DFT-PBEsol run on hydroxylated monoclinic HfO2(001) (bridging OH density 7.6 nm⁻²), band of the bend of OH bonded to two Hf (the 3rd highest in wavenumber of 4 such; 3 modes per cell) at the reacting site after the step O-H* + MoO2Cl2 → O-MoO2Cl* + HCl, 1.1 nm² supercell (remark: not checked against measurements; the product may have lower forms) finished: out-of-plane IR intensity per cell = 0.5 km/mol
rev-vdW-DF2 run on α-cristobalite SiO2(101) with 4.9 single silanols per nm², band of the Y-O stretch of OH bonded to Y (one mode per cell) at the reacting site before the step Y-O-H* + HfCl4 → Y-O-HfCl3* + HCl (earlier: YCp3 binds at O-H and loses Cp as CpH, then H2O replaces the grafted group's Cp with OH, releasing CpH (twice)), 1.6 nm² cell (remark: not checked against measurements; one OH had gained or lost an atom beforehand, which the equation doesn't show; less sure, as it couples to atoms that were held) finished: out-of-plane IR intensity per cell = 130 km/mol
rev-vdW-DF2 run on Si(100)-(2×1), with one H on each dimer atom, band of the symmetric B-H stretch of BH2 bonded to B (one mode per cell) at the reacting site after the step Si-H* + B2H6 → Si-B2H5* + H2, 1.2 nm² cell (remark: not checked against measurements; the product may have lower forms) finished: out-of-plane IR intensity per cell = 0.6 km/mol
DFT-PBEsol run on β-Si3N4(0001) with NH2 and NH coverages of 6.0 and 6.0 nm⁻², band of the rock of NH2 bonded to Hf and Si (mixed with the Si-N stretch of NH2 bonded to Hf and Si; one mode per cell) at the reacting site before the step N-HfCl2(NH2)* + NH3 → N-HfCl(NH2)2* + HCl (earlier: HfCl4 binds at N-H and loses Cl as HCl, then NH3 replaces the grafted group's Cl with NH2, releasing HCl), 1.5 nm² supercell (remark: not checked against measurements; rough, from few k-points) finished: IR band intensity per simulation cell (sum over both field directions parallel to the surface) = 260 km/mol
DFT-PBEsol run on unpassivated Ge(100) reconstructed into asymmetric dimers with p(2×2) periodicity, band of the Hf-N stretch of N bonded to two C and Hf (one mode per cell) at the reacting site after the step Hf(NEtMe)4 → Hf(NEtMe)3* + NEtMe*, 1.3 nm² supercell (remark: not checked against measurements; another conformer than in r2SCAN+rVV10; the product may have lower forms; rough, from few k-points) finished: IR band intensity per simulation cell (sum over both field directions parallel to the surface) = 2.1 km/mol
rev-vdW-DF2 run on clean Ru(0001), band of the symmetric Ru-C stretch of CH3 bonded to three Ru (one mode per cell) at the reacting site after the step NMe2* → NMe* + CH3* (earlier: NMe2 is adsorbed alone), 1.0 nm² supercell (remark: not checked against measurements; the product may have lower forms) finished: out-of-plane IR intensity per cell = 0.3 km/mol
r2SCAN+rVV10 run on clean Mo(110), band of the bend of SiH bonded to three Mo (the lower in wavenumber of 2 such; one mode per cell) at the reacting site after the step SiH4 → SiH3* + H*, 1.1 nm² supercell (remark: not checked against measurements; the product may have lower forms) finished: out-of-plane IR intensity per cell = 1.1 km/mol
rev-vdW-DF2 run on H2S/zb-ZnS(110) (one molecule per top-layer Zn, 1/3 dissociated into SH and H), band of the bend of SH bonded to Zn (one mode per cell) at the reacting site before the step S-H* + HfCl4 → S-HfCl3* + HCl, 1.2 nm² supercell (remark: not checked against measurements) finished: out-of-plane IR intensity per cell = 4.3 km/mol
r2SCAN+rVV10 run on hydroxylated α-Al2O3(0001), with 15.3 bridging OH per nm², band of the Mo-O stretch of O bonded to two Al and Mo (mixed with the Al-O stretch of OH bonded to two Al; Al-O stretch of O bonded to two Al and Mo; one mode per cell) at the reacting site after the step O-H* + MoOCl4 → O-MoOCl3* + HCl, 1.4 nm² cell (remark: not checked against measurements; the product may have lower forms; less sure, as it couples to atoms that were held) finished: out-of-plane IR intensity per cell = 89 km/mol
DFT-PBEsol run on Si0.5Ge0.5(100), with OH on each dimer's Si and H on its Ge, on alternate sides of the row, band of the symmetric C-H stretch of CH3 bonded to N (6 modes per cell) at the reacting site after the step O-H* + Hf(NMe2)4 → O-Hf(NMe2)3* + HNMe2, 1.2 nm² supercell (remark: not checked against measurements; one random arrangement of the alloy; the product may have lower forms; rough, from few k-points) finished: IR band intensity per simulation cell (sum over both field directions parallel to the surface) = 870 km/mol
r2SCAN+rVV10 run on amorphous InGaZnO4 with 6.9 OH per nm², band of the O-H stretch of OH bonded to two Zn (one mode per cell) at the reacting site before the step O-H* + SiH3(NiPr2) → O-SiH3* + HNiPr2, 1.2 nm² cell (remark: not checked against measurements; one small patch, and a learned potential made the glass) finished: out-of-plane IR intensity per cell = 14 km/mol
rev-vdW-DF2 run on clean Cu(100), band of the antisymmetric C-H stretch of CH3 bonded to N (2 modes per cell) at the reacting site after the step SiMe3(NMe2) → SiMe3* + NMe2*, 1.0 nm² supercell (remark: not checked against measurements; the product may have lower forms) finished: out-of-plane IR intensity per cell = 0.6 km/mol
DFT-PBEsol run on bare InAs(110), band of the C-H stretch of CH3 bonded to N (the lower in wavenumber of 2 such; one mode per cell) at the reacting site after the step SiMe3(NMe2) → SiMe3* + NMe2*, 1.6 nm² cell (remark: not checked against measurements; the product may have lower forms) finished: out-of-plane IR intensity per cell = 11 km/mol
DFT-PBEsol run on bare Ir(111), band of the Zn-C stretch of CH2 bonded to C and Zn (one mode per cell) at the reacting site after the step ZnEt2 → ZnEt* + Et*, 1.0 nm² cell (remark: not checked against measurements; the product may have lower forms) finished: out-of-plane IR intensity per cell = 2.2 km/mol
r2SCAN+rVV10 run on hydroxylated hexagonal La2O3(0001), with 10.0 OH per nm², band of the antisymmetric Si-C stretch of CH3 bonded to Si (mixed with the rock of CH3 bonded to Si; 2 modes per cell) at the reacting site after the step O-H* + SiMe3(NMe2) → O-SiMe3* + HNMe2, 1.2 nm² cell (remark: not checked against measurements; one of several forms of this termination; the product may have lower forms) finished: out-of-plane IR intensity per cell = 0.1 km/mol
rev-vdW-DF2 run on GaN(10-10) fully covered with Ga–NH2 and N–H groups (one adsorbate per top-layer Ga or N), band of the N-H stretch of weakly hydrogen-bonded NH bonded to three Ga (one mode per cell) at the reacting site before the step N-H* + HfCl4 → N-HfCl3* + HCl, 1.0 nm² supercell (remark: not checked against measurements) finished: out-of-plane IR intensity per cell = 9.6 km/mol